Ag1 Au1 Sc1 (space group I4mm, #107) by DFT (r2SCAN) -> lowest optical phonon at the zone centre (negative if imaginary) 109.0 cm⁻¹
In1 Ni3 (space group Pm-3m, #221), -1% [110] uniaxial strain by r2SCAN+rVV10 -> density of states within about 0.2 eV of the Fermi level 0.684 states/eV per atom, mean Fermi velocity 2.986 10⁵ m/s, spin polarisation near the Fermi level -64.17 %, largest spin moment on one atom 0.355 μB, energy relative to the unstrained cell 0.853 meV/atom, uniaxial stress, positive in tension -2.257 GPa
Ge1 O4 Sn1 (space group Cmmm, #65) by HSEsol -> calculated smallest direct gap 2.822 eV
K2 Se2 Zn1 (space group Ibam, #72) by hybrid DFT (HSE06) -> formation energy -1.17 eV per atom